AM05 run on K2AlRhSeS3 (Cm, #8), superlattice period 1 + 1 finished: mean electron effective mass = 0.52 electron masses
PET-OMAD-S+D3(BJ) (machine-learned potential) run on Hg2Ge2SeS (Pmm2), 1 + 1 superlattice finished: highest zone-centre vibration of the computed cell = 263.2 cm⁻¹